DFT results

Compound, Theory, Number of 5p electrons per cesium atom in filled states, "Cesium 5p band centre (filled states only, valence band top at zero) [eV]", Number of 4d electrons per cadmium atom in filled states, "Cadmium 4d band centre (filled states only, valence band top at zero) [eV]", Number of 3p electrons per chlorine atom in filled states, "Chlorine 3p band centre (filled states only, valence band top at zero) [eV]"
6H-caesium cadmium chloride, r²SCAN+rVV10, 6.0, -5.93, 10, -6.61, 5.7, -1.20